Compound & Symmetry & Case & Theory & Tensile surface stress averaged over directions [N/m] \\
\hline
tetragonal barium hafnium oxide Ba$_{3}$Hf$_{2}$O$_{7}$ & I4/mmm, tetragonal & (001) surface, O termination above Ba & r2SCAN & 1.5 \\